Relaxed structures from a DFT study of Co on Pt's site at the coherent twin boundary on (111) in Pt (Fm-3m)

They can include metastable forms and reference structures, such as a clean host or a free molecule. Learned potentials proposed many of the starting structures, and made any amorphous part.

A guest at one site (CoPt191, net moment 9.6 μB), relaxed in r2SCAN:
192
Lattice="8.3613 -4.8274 0 0 9.6548 0 0 0 36.4897" pbc="T T T"
Pt 2.787 0.026 0.009
Pt 1.416 2.401 0.009
Pt 4.158 2.401 0.009
Pt 5.574 -3.218 2.239
Pt 1.413 -0.771 2.239
Pt 4.161 -0.771 2.239
Pt 6.967 -0.804 2.239
Pt 0.039 1.61 2.239
Co 2.787 1.609 2.237
Pt 5.535 1.61 2.239
Pt 1.413 3.989 2.239
Pt 4.162 3.989 2.239
Pt 6.968 4.023 2.239
Pt 0 6.437 2.239
Pt 2.787 6.436 2.239
Pt 6.986 -4.008 4.503
Pt 5.553 -1.601 4.503
Pt 8.345 -1.6 4.505
Pt 1.417 0.818 4.466
Pt 4.157 0.818 4.466
Pt 6.95 0.819 4.503
Pt 2.787 3.191 4.466
Pt 5.59 3.227 4.505
Pt 1.39 5.609 4.503
Pt 4.184 5.609 4.503
Pt 2.787 8.027 4.505
Pt 0.021 8.054 4.503
Pt 6.964 -2.41 6.778
Pt 0 0 6.779
Pt 2.787 -0.001 6.752
Pt 5.574 0 6.779
Pt 8.356 0.002 6.778
Pt 1.393 2.414 6.752
Pt 4.181 2.414 6.752
Pt 6.972 2.417 6.778
Pt 2.787 4.827 6.779
Pt 5.579 4.829 6.778
Pt 1.395 7.236 6.778
Pt 4.18 7.236 6.778
Pt 5.574 -3.218 9.082
Pt 1.391 -0.801 9.074
Pt 4.183 -0.801 9.074
Pt 6.975 -0.809 9.087
Pt 0.002 1.606 9.074
Pt 2.787 1.609 9.059
Pt 5.572 1.606 9.074
Pt 1.397 4.023 9.074
Pt 4.177 4.023 9.074
Pt 6.96 4.019 9.087
Pt 0 6.437 9.082
Pt 2.787 6.445 9.087
Pt 4.181 -2.411 11.383
Pt 6.969 -2.415 11.383
Pt 0 0 11.382
Pt 2.787 0.002 11.374
Pt 5.574 0 11.382
Pt 1.395 2.413 11.374
Pt 4.179 2.413 11.374
Pt 6.966 2.412 11.383
Pt 0.002 4.827 11.383
Pt 2.787 4.828 11.382
Pt 5.572 4.827 11.383
Pt 1.393 7.243 11.383
Pt 6.968 -4.023 13.654
Pt 2.787 -1.608 13.653
Pt 5.574 -1.609 13.654
Pt 1.394 0.805 13.65
Pt 4.18 0.805 13.65
Pt 6.967 0.805 13.654
Pt 0.001 3.218 13.653
Pt 2.787 3.217 13.65
Pt 5.574 3.218 13.653
Pt 1.394 5.631 13.654
Pt 4.181 5.631 13.654
Pt 0.001 8.046 13.654
Pt 5.574 -3.218 15.929
Pt 1.394 -0.804 15.929
Pt 4.18 -0.804 15.929
Pt 6.968 -0.805 15.929
Pt 0 1.609 15.929
Pt 2.787 1.609 15.927
Pt 5.574 1.609 15.929
Pt 1.394 4.022 15.929
Pt 4.18 4.022 15.929
Pt 6.968 4.023 15.929
Pt 0 6.437 15.929
Pt 2.787 6.436 15.929
Pt 4.181 -2.414 18.206
Pt 6.968 -2.414 18.206
Pt 0 0 18.206
Pt 2.787 0 18.206
Pt 5.574 0 18.206
Pt 1.394 2.414 18.206
Pt 4.18 2.414 18.206
Pt 6.968 2.414 18.206
Pt 0 4.827 18.206
Pt 2.787 4.827 18.206
Pt 5.574 4.827 18.206
Pt 1.393 7.241 18.206
Pt 6.968 -4.023 20.483
Pt 2.787 -1.609 20.484
Pt 5.574 -1.609 20.483
Pt 1.394 0.805 20.484
Pt 4.181 0.805 20.484
Pt 6.968 0.804 20.483
Pt 0 3.218 20.484
Pt 2.787 3.218 20.484
Pt 5.574 3.218 20.484
Pt 1.394 5.632 20.483
Pt 4.18 5.632 20.483
Pt 0 8.046 20.483
Pt 5.574 -3.218 22.758
Pt 1.394 -0.804 22.76
Pt 4.18 -0.804 22.76
Pt 6.968 -0.805 22.759
Pt 0 1.609 22.76
Pt 2.787 1.609 22.761
Pt 5.574 1.609 22.76
Pt 1.394 4.022 22.76
Pt 4.18 4.022 22.76
Pt 6.968 4.023 22.759
Pt 0 6.437 22.758
Pt 2.787 6.436 22.759
Pt 4.18 -2.414 25.03
Pt 6.968 -2.413 25.03
Pt 0.001 0.001 25.032
Pt 2.787 0.001 25.035
Pt 5.573 0.001 25.032
Pt 1.394 2.413 25.035
Pt 4.18 2.413 25.035
Pt 6.968 2.414 25.03
Pt 0 4.827 25.03
Pt 2.787 4.826 25.032
Pt 5.575 4.827 25.03
Pt 1.394 7.241 25.03
Pt 6.968 -4.023 27.332
Pt 2.787 -1.609 27.334
Pt 5.574 -1.609 27.332
Pt 1.393 0.804 27.341
Pt 4.181 0.804 27.341
Pt 6.968 0.804 27.332
Pt 0 3.218 27.334
Pt 2.787 3.219 27.341
Pt 5.574 3.218 27.334
Pt 1.394 5.632 27.332
Pt 4.181 5.632 27.332
Pt 0 8.046 27.332
Pt 4.181 -2.412 29.634
Pt 6.969 -2.415 29.634
Pt 0 0 29.638
Pt 2.787 0.001 29.644
Pt 5.574 0 29.638
Pt 1.395 2.413 29.644
Pt 4.179 2.413 29.644
Pt 6.967 2.412 29.634
Pt 0.002 4.827 29.634
Pt 2.787 4.828 29.638
Pt 5.572 4.827 29.634
Pt 1.393 7.243 29.634
Pt 5.574 -3.218 31.905
Pt 1.395 -0.802 31.914
Pt 4.179 -0.802 31.914
Pt 6.965 -0.803 31.901
Pt 0.003 1.61 31.914
Pt 2.787 1.609 31.93
Pt 5.572 1.61 31.914
Pt 1.395 4.02 31.914
Pt 4.18 4.02 31.914
Pt 6.971 4.024 31.901
Pt 0 6.437 31.905
Pt 2.787 6.433 31.901
Pt 5.578 -1.611 34.182
Pt 8.36 -1.608 34.182
Pt 1.393 0.804 34.209
Pt 4.181 0.804 34.209
Pt 6.971 0.802 34.182
Pt 2.787 3.219 34.209
Pt 5.576 3.219 34.182
Pt 8.358 3.217 34.182
Pt 1.394 5.636 34.182
Pt 4.18 5.636 34.182
Pt 6.965 5.63 34.182
Pt 2.787 8.044 34.182
Pt 4.184 -2.392 36.463
Pt 6.985 -2.428 36.463
Pt 5.59 -0.009 36.461
Pt 6.951 2.4 36.463
Pt 0.02 4.82 36.463
Pt 2.787 4.845 36.461
Pt 5.554 4.82 36.463
Pt 8.346 4.818 36.461
Pt 1.39 7.263 36.463

A guest at one site (CoPt191, net moment 9.1 μB), relaxed in r2SCAN:
192
Lattice="8.3613 -4.8274 0 0 9.6548 0 0 0 36.4897" pbc="T T T"
Pt 5.574 -3.218 2.241
Pt 6.967 -0.804 2.24
Pt 6.969 4.023 2.24
Pt 0 6.437 2.241
Pt 2.787 6.435 2.24
Pt 1.394 -0.803 2.252
Pt 4.18 -0.803 2.252
Pt 0.002 1.609 2.252
Pt 2.787 1.609 2.268
Pt 5.572 1.609 2.252
Pt 1.395 4.021 2.252
Pt 4.179 4.021 2.252
Pt 2.787 -1.609 4.522
Pt 5.578 -1.61 4.519
Pt 1.394 0.805 4.547
Pt 4.181 0.805 4.547
Pt 6.971 0.802 4.519
Pt 0 3.218 4.522
Pt 2.787 3.218 4.547
Pt 5.574 3.218 4.522
Pt 8.358 3.217 4.519
Pt 1.394 5.636 4.519
Pt 4.18 5.636 4.519
Pt 6.965 5.63 4.519
Pt 4.184 -2.396 6.794
Pt 6.981 -2.426 6.794
Pt 2.787 0.022 6.83
Pt 5.59 -0.009 6.793
Pt 1.412 2.403 6.83
Pt 4.162 2.403 6.83
Pt 6.955 2.402 6.794
Pt 0.017 4.822 6.794
Pt 2.787 4.846 6.793
Pt 5.557 4.822 6.794
Pt 8.345 4.818 6.793
Pt 1.39 7.258 6.794
Pt 5.574 -3.218 9.085
Pt 1.413 -0.756 9.085
Pt 4.161 -0.756 9.085
Pt 6.977 -0.81 9.085
Pt 0.052 1.602 9.085
Co 2.787 1.609 9.085
Pt 5.522 1.602 9.085
Pt 1.426 3.982 9.085
Pt 4.148 3.982 9.085
Pt 6.959 4.018 9.085
Pt 0 6.437 9.085
Pt 2.787 6.447 9.085
Pt 2.787 0.022 11.341
Pt 1.412 2.403 11.341
Pt 4.162 2.403 11.341
Pt 4.184 -2.396 11.376
Pt 6.981 -2.426 11.376
Pt 5.59 -0.009 11.377
Pt 6.955 2.402 11.376
Pt 0.017 4.822 11.376
Pt 2.787 4.846 11.377
Pt 5.557 4.822 11.376
Pt 8.345 4.818 11.377
Pt 1.39 7.258 11.376
Pt 2.787 -1.609 13.649
Pt 1.394 0.805 13.623
Pt 4.181 0.805 13.623
Pt 0 3.218 13.649
Pt 2.787 3.218 13.623
Pt 5.574 3.218 13.649
Pt 5.578 -1.61 13.651
Pt 6.971 0.802 13.651
Pt 8.358 3.217 13.651
Pt 1.394 5.636 13.651
Pt 4.18 5.636 13.651
Pt 6.965 5.63 13.651
Pt 5.574 -3.218 15.929
Pt 1.394 -0.803 15.918
Pt 4.18 -0.803 15.918
Pt 6.967 -0.804 15.931
Pt 0.002 1.609 15.918
Pt 2.787 1.609 15.903
Pt 5.572 1.609 15.918
Pt 1.395 4.021 15.918
Pt 4.179 4.021 15.918
Pt 6.969 4.023 15.931
Pt 0 6.437 15.929
Pt 2.787 6.435 15.931
Pt 4.181 -2.412 18.204
Pt 6.969 -2.415 18.204
Pt 0 0 18.2
Pt 2.787 0.001 18.193
Pt 5.574 0 18.2
Pt 1.394 2.413 18.193
Pt 4.18 2.413 18.193
Pt 6.967 2.413 18.204
Pt 0.001 4.827 18.204
Pt 2.787 4.827 18.2
Pt 5.573 4.827 18.204
Pt 1.393 7.242 18.204
Pt 6.968 -4.023 20.481
Pt 2.787 -1.608 20.478
Pt 5.575 -1.609 20.481
Pt 1.393 0.805 20.472
Pt 4.181 0.805 20.472
Pt 6.968 0.804 20.481
Pt 0.001 3.218 20.478
Pt 2.787 3.218 20.472
Pt 5.573 3.218 20.478
Pt 1.394 5.632 20.481
Pt 4.18 5.632 20.481
Pt -0.001 8.046 20.481
Pt 2.787 1.609 22.749
Pt 5.574 -3.218 22.757
Pt 1.393 -0.804 22.753
Pt 4.181 -0.804 22.753
Pt 6.969 -0.805 22.756
Pt 0.001 1.608 22.753
Pt 5.573 1.608 22.753
Pt 1.395 4.023 22.753
Pt 4.18 4.023 22.753
Pt 6.967 4.022 22.756
Pt 0 6.437 22.757
Pt 2.787 6.438 22.756
Pt 4.181 -2.413 25.028
Pt 6.968 -2.414 25.028
Pt 0 0 25.027
Pt 2.787 0.001 25.025
Pt 5.574 0 25.027
Pt 1.394 2.413 25.025
Pt 4.18 2.413 25.025
Pt 6.967 2.413 25.028
Pt 0.001 4.827 25.028
Pt 2.787 4.827 25.027
Pt 5.574 4.827 25.028
Pt 1.393 7.242 25.028
Pt 6.968 -4.023 27.33
Pt 2.787 -1.609 27.33
Pt 5.574 -1.609 27.33
Pt 1.393 0.805 27.33
Pt 4.181 0.805 27.33
Pt 6.968 0.805 27.33
Pt 0 3.218 27.33
Pt 2.787 3.218 27.33
Pt 5.574 3.218 27.33
Pt 1.393 5.632 27.33
Pt 4.181 5.632 27.33
Pt 0 8.046 27.33
Pt 4.181 -2.413 29.632
Pt 6.968 -2.414 29.632
Pt 0 0 29.633
Pt 2.787 0.001 29.635
Pt 5.574 0 29.633
Pt 1.394 2.413 29.635
Pt 4.18 2.413 29.635
Pt 6.967 2.413 29.632
Pt 0.001 4.827 29.632
Pt 2.787 4.827 29.633
Pt 5.574 4.827 29.632
Pt 1.393 7.242 29.632
Pt 5.574 -3.218 31.903
Pt 1.393 -0.804 31.907
Pt 4.181 -0.804 31.907
Pt 6.969 -0.805 31.904
Pt 0.001 1.608 31.907
Pt 2.787 1.609 31.912
Pt 5.573 1.608 31.907
Pt 1.395 4.023 31.907
Pt 4.18 4.023 31.907
Pt 6.967 4.022 31.904
Pt 0 6.437 31.903
Pt 2.787 6.438 31.904
Pt 6.968 -4.023 34.179
Pt 2.787 -1.608 34.182
Pt 5.575 -1.609 34.179
Pt 1.393 0.805 34.188
Pt 4.181 0.805 34.188
Pt 6.968 0.804 34.179
Pt 0.001 3.218 34.182
Pt 2.787 3.218 34.188
Pt 5.573 3.218 34.182
Pt 1.394 5.632 34.179
Pt 4.18 5.632 34.179
Pt -0.001 8.046 34.179
Pt 4.181 -2.412 36.456
Pt 6.969 -2.415 36.456
Pt 0 0 36.461
Pt 2.787 0.001 36.468
Pt 5.574 0 36.461
Pt 1.394 2.413 36.468
Pt 4.18 2.413 36.468
Pt 6.967 2.413 36.456
Pt 0.001 4.827 36.456
Pt 2.787 4.827 36.461
Pt 5.573 4.827 36.456
Pt 1.393 7.242 36.456

A guest at one site (CoPt191, net moment 9.4 μB), relaxed in r2SCAN:
192
Lattice="8.3613 -4.8274 0 0 9.6548 0 0 0 36.4897" pbc="T T T"
Pt 5.574 -3.218 2.245
Pt 4.184 -0.808 2.245
Pt 6.969 -0.8 2.245
Pt 2.787 1.609 2.245
Pt 5.57 1.608 2.245
Pt 1.393 4.027 2.245
Pt 4.177 4.02 2.245
Pt 0 6.436 2.245
Pt 2.792 6.435 2.245
Pt 1.394 -0.805 2.275
Pt 0 1.61 2.275
Pt 6.967 4.023 2.275
Pt 2.804 -1.619 4.523
Pt 5.598 -1.618 4.523
Pt 4.161 0.789 4.523
Pt 6.964 0.829 4.523
Pt 0 3.238 4.523
Pt 2.764 3.209 4.523
Pt 5.557 3.209 4.523
Pt 4.2 5.616 4.523
Pt 1.397 5.657 4.523
Pt 6.993 -4.037 4.565
Pt 1.368 0.79 4.565
Pt 0 8.075 4.565
Pt 4.186 -2.417 6.781
Pt 6.989 -2.446 6.786
Co 0 0 6.805
Pt 2.748 -0.002 6.786
Pt 5.574 0 6.777
Pt 1.372 2.381 6.786
Pt 4.176 2.411 6.781
Pt 6.985 2.449 6.786
Pt 0 4.833 6.781
Pt 2.787 4.827 6.777
Pt 5.613 4.825 6.786
Pt 1.376 7.276 6.786
Pt 1.382 -0.798 9.045
Pt 0 1.596 9.045
Pt 6.979 4.029 9.045
Pt 5.562 -3.211 9.078
Pt 4.168 -0.791 9.071
Pt 6.962 -0.822 9.071
Pt 2.799 1.616 9.078
Pt 5.592 1.613 9.071
Pt 1.399 4.005 9.071
Pt 4.193 4.036 9.071
Pt 0 6.422 9.078
Pt 2.769 6.441 9.071
Pt 4.176 -2.411 11.374
Pt 6.967 -2.418 11.375
Pt 0 0 11.36
Pt 2.784 0.003 11.375
Pt 5.574 0 11.375
Pt 1.394 2.41 11.375
Pt 4.185 2.416 11.374
Pt 6.972 2.415 11.375
Pt 0 4.822 11.374
Pt 2.787 4.827 11.375
Pt 5.578 4.83 11.375
Pt 1.39 7.243 11.375
Pt 6.968 -4.023 13.644
Pt 2.787 -1.609 13.647
Pt 1.393 0.804 13.644
Pt 0 3.218 13.647
Pt 5.574 3.218 13.647
Pt 0 8.046 13.644
Pt 5.572 -1.609 13.651
Pt 4.182 0.806 13.651
Pt 6.968 0.802 13.651
Pt 2.789 3.219 13.651
Pt 1.393 5.63 13.651
Pt 4.179 5.633 13.651
Pt 5.574 -3.218 15.926
Pt 1.393 -0.804 15.921
Pt 4.18 -0.805 15.926
Pt 6.968 -0.805 15.926
Pt 0 1.609 15.921
Pt 2.787 1.609 15.926
Pt 5.574 1.61 15.926
Pt 1.393 4.022 15.926
Pt 4.181 4.023 15.926
Pt 6.968 4.023 15.921
Pt 0 6.437 15.926
Pt 2.787 6.437 15.926
Pt 4.181 -2.414 18.204
Pt 6.968 -2.414 18.201
Pt 0 0 18.2
Pt 2.787 0 18.201
Pt 5.574 0 18.204
Pt 1.393 2.414 18.201
Pt 4.18 2.413 18.204
Pt 6.967 2.414 18.201
Pt 0 4.828 18.204
Pt 2.787 4.827 18.204
Pt 5.574 4.827 18.201
Pt 1.394 7.242 18.201
Pt 6.968 -4.023 20.479
Pt 2.787 -1.609 20.48
Pt 5.575 -1.609 20.481
Pt 1.393 0.804 20.479
Pt 4.18 0.804 20.481
Pt 6.968 0.805 20.481
Pt 0 3.218 20.48
Pt 2.787 3.218 20.481
Pt 5.574 3.218 20.48
Pt 1.394 5.632 20.481
Pt 4.181 5.632 20.481
Pt 0 8.046 20.479
Pt 5.574 -3.218 22.756
Pt 1.393 -0.804 22.756
Pt 4.18 -0.805 22.756
Pt 6.968 -0.805 22.756
Pt 0 1.609 22.756
Pt 2.787 1.609 22.756
Pt 5.574 1.609 22.756
Pt 1.393 4.023 22.756
Pt 4.181 4.023 22.756
Pt 6.968 4.023 22.756
Pt 0 6.437 22.756
Pt 2.787 6.437 22.756
Pt 4.181 -2.414 25.028
Pt 6.968 -2.414 25.029
Pt 0 0 25.03
Pt 2.786 0 25.029
Pt 5.574 0 25.028
Pt 1.393 2.413 25.029
Pt 4.181 2.414 25.028
Pt 6.968 2.414 25.029
Pt 0 4.827 25.028
Pt 2.787 4.827 25.028
Pt 5.575 4.827 25.029
Pt 1.393 7.242 25.029
Pt 6.968 -4.023 27.334
Pt 2.787 -1.609 27.332
Pt 5.574 -1.609 27.33
Pt 1.394 0.805 27.334
Pt 4.181 0.805 27.33
Pt 6.968 0.804 27.33
Pt 0 3.218 27.332
Pt 2.787 3.218 27.33
Pt 5.574 3.218 27.332
Pt 1.394 5.632 27.33
Pt 4.181 5.632 27.33
Pt 0 8.045 27.334
Pt 4.182 -2.415 29.633
Pt 6.969 -2.414 29.636
Pt 0 0 29.64
Pt 2.786 -0.001 29.636
Pt 5.574 0 29.631
Pt 1.392 2.414 29.636
Pt 4.179 2.413 29.633
Pt 6.967 2.415 29.636
Pt 0 4.829 29.633
Pt 2.787 4.827 29.631
Pt 5.575 4.826 29.636
Pt 1.394 7.242 29.636
Pt 5.575 -3.219 31.907
Pt 1.394 -0.805 31.914
Pt 4.181 -0.805 31.904
Pt 6.968 -0.804 31.904
Pt 0 1.61 31.914
Pt 2.786 1.609 31.907
Pt 5.574 1.609 31.904
Pt 1.393 4.023 31.904
Pt 4.18 4.022 31.904
Pt 6.967 4.023 31.914
Pt 0 6.438 31.907
Pt 2.788 6.437 31.904
Pt 6.969 -4.024 34.19
Pt 2.787 -1.609 34.184
Pt 5.576 -1.609 34.18
Pt 1.392 0.804 34.19
Pt 4.18 0.803 34.18
Pt 6.967 0.806 34.18
Pt 0 3.219 34.184
Pt 2.785 3.218 34.18
Pt 5.574 3.218 34.184
Pt 1.394 5.634 34.18
Pt 4.182 5.631 34.18
Pt 0 8.047 34.19
Pt 4.178 -2.412 36.452
Pt 6.969 -2.416 36.465
Pt 0 0 36.483
Pt 2.784 0.001 36.465
Pt 5.574 0 36.456
Pt 1.393 2.411 36.465
Pt 4.184 2.415 36.452
Pt 6.97 2.416 36.465
Pt 0 4.824 36.452
Pt 2.787 4.827 36.456
Pt 5.577 4.828 36.465
Pt 1.392 7.243 36.465

A guest at one site (CoPt191, net moment 9.6 μB), relaxed in r2SCAN:
192
Lattice="8.3613 -4.8274 0 0 9.6548 0 0 0 36.4897" pbc="T T T"
Pt 0 0 -0.003
Pt 2.787 0 -0.003
Pt 1.394 2.414 -0.003
Pt 4.197 -0.814 2.248
Pt 6.989 -0.812 2.25
Pt 5.557 1.595 2.25
Pt 8.358 1.631 2.25
Pt 1.394 4.041 2.248
Pt 4.159 4.015 2.25
Pt 6.952 4.014 2.248
Pt 5.592 6.422 2.25
Pt 2.791 6.459 2.25
Pt 1.394 -0.778 2.286
Pt 0.023 1.596 2.286
Pt 2.764 1.596 2.286
Pt 7.007 -4.023 4.514
Pt 2.767 -1.575 4.514
Pt 5.574 -1.609 4.514
Co 1.394 0.805 4.517
Pt 4.141 0.805 4.514
Pt 6.968 0.805 4.514
Pt 0.02 3.184 4.514
Pt 2.767 3.184 4.514
Pt 5.574 3.218 4.514
Pt 1.394 5.632 4.514
Pt 4.181 5.632 4.514
Pt 0.02 8.08 4.514
Pt 0.024 0.014 6.739
Pt 2.764 0.014 6.739
Pt 1.394 2.386 6.739
Pt 6.952 -2.405 6.776
Pt 5.557 0.015 6.774
Pt 8.357 -0.022 6.774
Pt 4.196 2.423 6.776
Pt 6.989 2.421 6.774
Pt 2.791 4.805 6.774
Pt 5.592 4.842 6.774
Pt 1.394 7.223 6.776
Pt 4.159 7.249 6.774
Pt 1.394 -0.802 9.051
Pt 4.193 -0.812 9.081
Pt 6.973 -0.804 9.08
Pt 0.002 1.608 9.051
Pt 2.785 1.608 9.051
Pt 5.572 1.605 9.08
Pt 8.359 1.613 9.08
Pt 1.394 4.038 9.081
Pt 4.176 4.023 9.08
Pt 6.955 4.015 9.081
Pt 2.79 6.441 9.08
Pt 5.576 6.432 9.08
Pt 4.183 -2.414 11.384
Pt 6.973 -2.417 11.376
Pt 0.001 0.001 11.366
Pt 2.786 0.001 11.366
Pt 5.576 -0.002 11.384
Pt 1.394 2.413 11.366
Pt 4.176 2.411 11.376
Pt 6.965 2.413 11.384
Pt 0.001 4.83 11.384
Pt 2.787 4.83 11.384
Pt 5.572 4.826 11.384
Pt 1.394 7.247 11.376
Pt 6.969 -4.024 13.649
Pt 2.787 -1.607 13.649
Pt 1.394 0.805 13.641
Pt 4.179 0.804 13.649
Pt 0.001 3.218 13.649
Pt 2.786 3.218 13.649
Pt 0 8.047 13.649
Pt 5.576 -1.61 13.655
Pt 6.968 0.805 13.655
Pt 5.572 3.217 13.655
Pt 1.394 5.634 13.655
Pt 4.181 5.632 13.655
Pt 5.575 -3.218 15.928
Pt 1.394 -0.804 15.924
Pt 4.18 -0.804 15.927
Pt 6.968 -0.805 15.928
Pt 0.001 1.609 15.924
Pt 2.786 1.609 15.924
Pt 5.574 1.609 15.928
Pt 1.394 4.022 15.927
Pt 4.18 4.023 15.928
Pt 6.969 4.023 15.927
Pt 0 6.437 15.928
Pt 2.787 6.437 15.928
Pt 4.181 -2.414 18.205
Pt 6.968 -2.414 18.204
Pt 0 0 18.203
Pt 2.787 0 18.203
Pt 5.574 0 18.205
Pt 1.394 2.413 18.203
Pt 4.18 2.413 18.204
Pt 6.968 2.414 18.205
Pt 0 4.827 18.205
Pt 2.787 4.827 18.205
Pt 5.574 4.827 18.205
Pt 1.394 7.242 18.204
Pt 6.968 -4.023 20.482
Pt 2.787 -1.609 20.482
Pt 5.575 -1.609 20.482
Pt 1.394 0.805 20.481
Pt 4.18 0.804 20.482
Pt 6.968 0.805 20.482
Pt 0 3.218 20.482
Pt 2.787 3.218 20.482
Pt 5.574 3.218 20.482
Pt 1.394 5.632 20.482
Pt 4.181 5.632 20.482
Pt 0 8.046 20.482
Pt 5.574 -3.218 22.758
Pt 1.394 -0.804 22.758
Pt 4.181 -0.805 22.758
Pt 6.968 -0.805 22.758
Pt 0 1.609 22.758
Pt 2.787 1.609 22.758
Pt 5.574 1.609 22.758
Pt 1.394 4.023 22.758
Pt 4.18 4.023 22.758
Pt 6.968 4.023 22.758
Pt 0 6.437 22.758
Pt 2.787 6.437 22.758
Pt 4.18 -2.413 25.03
Pt 6.968 -2.414 25.03
Pt 0.001 0 25.032
Pt 2.787 0 25.032
Pt 5.574 0 25.03
Pt 1.394 2.413 25.032
Pt 4.18 2.413 25.03
Pt 6.968 2.414 25.03
Pt 0 4.827 25.03
Pt 2.787 4.827 25.03
Pt 5.575 4.827 25.03
Pt 1.394 7.242 25.03
Pt 6.968 -4.023 27.334
Pt 2.787 -1.609 27.334
Pt 5.575 -1.61 27.332
Pt 1.394 0.805 27.338
Pt 4.18 0.804 27.334
Pt 6.968 0.805 27.33
Pt 0.001 3.218 27.334
Pt 2.787 3.218 27.334
Pt 5.573 3.218 27.332
Pt 1.394 5.633 27.332
Pt 4.181 5.632 27.33
Pt 0 8.046 27.334
Pt 4.181 -2.414 29.634
Pt 6.968 -2.414 29.636
Pt 0 0 29.642
Pt 2.787 0 29.642
Pt 5.574 0 29.634
Pt 1.394 2.414 29.642
Pt 4.18 2.413 29.636
Pt 6.967 2.414 29.634
Pt 0 4.828 29.634
Pt 2.787 4.828 29.634
Pt 5.574 4.827 29.634
Pt 1.394 7.242 29.636
Pt 5.575 -3.219 31.905
Pt 1.394 -0.803 31.915
Pt 4.181 -0.804 31.909
Pt 6.969 -0.805 31.905
Pt 0.001 1.609 31.915
Pt 2.786 1.609 31.915
Pt 5.573 1.608 31.905
Pt 1.394 4.023 31.909
Pt 4.179 4.023 31.905
Pt 6.968 4.023 31.909
Pt -0.001 6.438 31.905
Pt 2.788 6.438 31.905
Pt 6.97 -4.022 34.188
Pt 2.785 -1.607 34.188
Pt 5.571 -1.607 34.176
Pt 1.394 0.805 34.204
Pt 4.178 0.805 34.188
Pt 6.968 0.805 34.18
Pt 0.001 3.216 34.188
Pt 2.786 3.216 34.188
Pt 5.577 3.22 34.176
Pt 1.394 5.629 34.176
Pt 4.181 5.632 34.18
Pt 0.002 8.048 34.188
Pt 4.185 -2.415 36.458
Pt 6.966 -2.413 36.458
Pt 5.577 -0.003 36.458
Pt 4.182 2.414 36.458
Pt 6.964 2.412 36.458
Pt 0.001 4.832 36.458
Pt 2.786 4.832 36.458
Pt 5.571 4.825 36.458
Pt 1.394 7.24 36.458
